compound, space group, system, method, result
NiPd3Au3In2, Cm, -, hybrid DFT (HSE06), density of electronic states g(E) within roughly 0.4 eV on either side of the Fermi level 0.288 states/eV per atom; mixing enthalpy with respect to C2/m Pd4Au3In2 and C2/m Ni4Au3In2 14.84 meV atom⁻¹
Rh2Pt, P-3m1, "Ag_Pt, sublattice concentration 1/9", r2SCAN+SOC, density of electronic states g(E) within roughly 0.4 eV on either side of the Fermi level 1.449 states/eV per atom
Pd5In2Ge, Pbam, "Zn_In, sublattice concentration 1/8", DFT (r2SCAN), density of electronic states g(E) within roughly 0.4 eV on either side of the Fermi level 0.353 states/eV per atom
Cu2Pd3O8, Imm2, -, hybrid DFT (HSE06), density of electronic states g(E) within roughly 0.4 eV on either side of the Fermi level 0.300 states/eV per atom
RuPdGaAl, Pmmm, "neutral Pd vacancy, 32-atom cell", hybrid DFT (HSE06), density of electronic states g(E) within roughly 0.4 eV on either side of the Fermi level 0.205 states/eV per atom
CaLa2Ni4Ga2, C2/m, -, SOGGA, density of electronic states g(E) within roughly 0.4 eV on either side of the Fermi level 0.676 states/eV per atom
SnGe3, I-42d, "neutral Ge vacancy (next to 2 Ge and 2 Sn), 32-atom cell", DFT (LDA), density of electronic states g(E) within roughly 0.4 eV on either side of the Fermi level 0.207 states/eV per atom
MnAl5, P21/m, -, r2SCAN+rVV10, density of electronic states g(E) within roughly 0.4 eV on either side of the Fermi level 0.501 states/eV per atom